Computed values

- CuAl2-type CuIn2 (I4/mcm): DFT (PBE) formation energy from the elements 0.00 eV per atom
- GeSiO₄ (C2/c, #15): MACE-MPA-0+D3(BJ) (machine-learned potential) formation energy from the elements -2.35 eV per atom
- Ga₂TeSe (R3m, #160), (0001) biaxial strain, ε = -1.5%: DFT-LDA average volume per atom 25.7 Å³ per atom
- HgCd₆PbSe₈ (Pm, #6): HSE06@PBE calculated lowest direct bandgap 1.534 eV